Calculated properties

formula	case	method	remark	vertical transition level for charge +1 to 0 above the VBM of 4H-SiC [eV]	structural relaxation energy after vertical charging, q = +1 to q = 0 [eV]	vertical transition level for charge 0 to +1 above the VBM of 4H-SiC [eV]	structural relaxation energy after vertical charging, q = 0 to q = +1 [eV]	ΔQ = (Σ mi ΔR_i²)^½ between charge states +1 and 0 [amu^½ Å]
Si vacancy near the interface of SiO2 on 4H-SiC(11-20)	on the 4H-SiC side, 2.2 Å from interface 2, site with 4 C nearest neighbors	hybrid DFT (HSE06)	one site in one model; a metastable level; the defect moves or rebonds away from this site; includes a wider rearrangement of the stack; this method missed its lab check	2.98	0.47	1.73	0.78	1.3